Calculated properties

At the r²SCAN level, the Y-Pd-Ga compound Y3Pd3Ga8 [Immm] shows an E_f of -0.78 eV per atom.
At the r²SCAN+rVV10 level, CuIn31P31At [R3m] shows an E_f of -0.33 eV per atom.
At the r²SCAN level, BaSrPt2O6 [Pmmn] shows an E_f of -1.66 eV per atom.
At the r²SCAN level, potassium peroxide (K2O2) [Cmce] shows an E_f of -1.19 eV per atom. In experiments on it, the formation enthalpy is -494.1 kJ/mol (298.15 K).